At the r2SCAN+SOC level, a Vac_Ge[0] center (site 4 of 7) in Ge7Si4C (space group No. 8) (relative to the pure elements, supercell of 36 atoms) (remark: doubtful: it includes the strain energy of another functional's geometry) shows an E_form of 3.28 eV. At the r2SCAN+D4+SOC level, a H_i[0] center in BaSrZn2 (space group No. 123) (relative to the pure elements, supercell of 32 atoms) shows an E_form of -0.51 eV. At the N12 level, a Vac_Ge[0] center in YCoGe (space group No. 129) (relative to the pure elements, supercell of 24 atoms) (remark: doubtful: it includes the strain energy of another functional's geometry) shows an E_form of 3.54 eV. At the PBEsol level, a Va_Cr[0] center in VCrPd6 (space group No. 123) (relative to the pure elements, supercell of 32 atoms) shows an E_form of 1.08 eV. According to vdW-DF-C09, a neutral Nb vacancy (site 4 of 4) in TaNb2P3 (space group Cm) (48-atom cell, from the pure elements) (remark: doubtful: it includes the strain energy of another functional's geometry) has an E_form of 4.76 eV. At the HSE06 level, a Vac_Ti[0] center (site 2 of 5) in Ti5Cu3Al2 (space group No. 156) (relative to the pure elements, supercell of 40 atoms) (remark: doubtful: it includes the strain energy of another functional's geometry) shows an E_form of 1.96 eV. At the MS-B86bl level, a Vac_As[0] center in a sheet of Sb3AsS6 (relative to the pure elements, supercell of 40 atoms) (remark: doubtful: it includes the strain energy of another functional's geometry) shows an E_form of 1.36 eV. At the HSE06 level, a Vac_As[0] center (next to 4 Ga) in Ga7AlAs2Sb6 (space group No. 8) (relative to the pure elements, supercell of 32 atoms) (remark: doubtful: it includes the strain energy of another functional's geometry) shows an E_form of 3.33 eV. At the SCAN+rVV10 level, a Vac_O[0] center (site 2 of 2) in ScSi2TaO8 (space group No. 82) (relative to the pure elements, supercell of 24 atoms) (remark: doubtful: it includes the strain energy of another functional's geometry) shows an E_form of 6.05 eV. At the PBEsol level, a Vac_Ga[0] center (site 1 of 3) in Mg2NiGa8 (space group No. 123) (relative to the pure elements, supercell of 33 atoms) shows an E_form of 0.19 eV. At the LDA level, a Vac_Zn[0] center (4-fold site) in Sr2Zn3Ga5 (space group No. 115) (relative to the pure elements, supercell of 30 atoms) (remark: doubtful: it includes the strain energy of another functional's geometry) shows an E_form of 1.19 eV. At the PET-OMat-S (machine-learned potential) level, a Vac_N[0] center (site 1 of 3) in GaAl5N3As3 (space group No. 1) (relative to the pure elements, supercell of 24 atoms) shows an E_form of 2.48 eV. According to optB88-vdW, a Vac_Sb[0] center in La4SnSb2 (space group No. 122) (relative to the pure elements, supercell of 28 atoms) (remark: doubtful: it includes the strain energy of another functional's geometry) has an E_form of 3.80 eV. At the HSE06 level, a Vac_Cu[0] center in MnAu5Cu (space group No. 123) (relative to the pure elements, supercell of 28 atoms) (remark: doubtful: it includes the strain energy of another functional's geometry) shows an E_form of 0.44 eV. At the BEEF-vdW level, a Vac_Ca[0] center in CaSc2SiN4 (space group No. 63) (relative to the pure elements, supercell of 48 atoms) (remark: doubtful: it includes the strain energy of another functional's geometry) shows an E_form of 5.33 eV. At the LDA level, a Ga_i[0] center in InGa3S4 (space group No. 160) (relative to the pure elements, supercell of 32 atoms) (remark: doubtful: it includes the strain energy of another functional's geometry) shows an E_form of 1.38 eV. According to r2SCAN, a Vac_H[0] center (2-fold site) in Rb2CrH5 (space group No. 123) (relative to the pure elements, supercell of 32 atoms) (remark: not the ground state) has an E_form of 0.89 eV. According to PET-MAD-S 1.6 (machine-learned potential), a Hf_Nb[0] center (site 2 of 5) in HfNb11 (space group No. 12) (supercell size: 36 atoms, chemical potential limit: Nb-rich) has an E_form of 0.04 eV. At the PET-OMat-S (machine-learned potential) level, a Vac_In[0] center in AgZn4In (space group No. 216) (relative to the pure elements, supercell of 24 atoms) shows an E_form of 0.05 eV. According to AM05, a neutral H interstitial in SrPbTeO6 (space group P312) (27-atom cell, from the pure elements) (remark: doubtful: it includes the strain energy of another functional's geometry) has an E_form of -0.16 eV. At the rVV10 level, a neutral Pt-on-Sn antisite in HfSnPtS6 (space group P3m1) (36-atom cell, from the pure elements) shows an E_form of -0.18 eV. At the r2SCAN level, a Vac_Ca[0] center (site 2 of 2) in Ca2MnTaO6 (space group No. 11) (relative to the pure elements, supercell of 40 atoms) shows an E_form of 6.82 eV. According to r2SCAN, a neutral S vacancy (site 3 of 4) in HgZn2S3 (space group Pmm2) (48-atom cell, from the pure elements) has an E_form of 1.91 eV. According to MACE-MPA-0+D3(BJ) (machine-learned potential), a Vac_Sr[0] center in strontium hafnate (space group No. 148) (relative to the pure elements, supercell of 30 atoms) has an E_form of 7.41 eV. At the PET-OMat-S (machine-learned potential) level, a N_i[0] center in SrIr2Si2 (space group No. 139) (relative to the pure elements, supercell of 25 atoms) shows an E_form of -1.81 eV. According to HSE06, a Rh_Ta[0] center in TaRu2Rh (space group No. 123) (relative to the pure elements, supercell of 32 atoms) (remark: doubtful: it includes the strain energy of another functional's geometry) has an E_form of 2.44 eV. According to PET-MAD-S 1.6 (machine-learned potential), a Ta_Nb[0] center in TaNb4Ge3 (space group No. 15) (relative to the pure elements, supercell of 32 atoms) has an E_form of 0.25 eV. According to r2SCAN, a neutral Ag interstitial in Au8AgIn2 (space group Immm) (33-atom cell, from the pure elements) has an E_form of 0.17 eV. At the PBEsol level, a Se_S[0] center (site 3 of 9) in a sheet of HfSn4S9Se (relative to the pure elements, supercell of 30 atoms) shows an E_form of 0.26 eV. According to r2SCAN, a Vac_Co[0] center (site 4 of 4) in TiTaCo4Pt2 (space group No. 25) (relative to the pure elements, supercell of 32 atoms) (remark: doubtful) has an E_form of 1.50 eV. At the r2SCAN+D3(BJ)-ATM level, a Vac_Se[0] center (next to 1 Hf and 2 Sn) in HfSn3S5Se3 (space group No. 6) (relative to the pure elements, supercell of 36 atoms) (remark: doubtful: it includes the strain energy of another functional's geometry) shows an E_form of 2.10 eV. According to HSE06, a neutral P vacancy (site 5 of 5) in In2Ga6P7As (space group Cm) (32-atom cell, from the pure elements) (remark: doubtful: it includes the strain energy of another functional's geometry) has an E_form of 3.13 eV.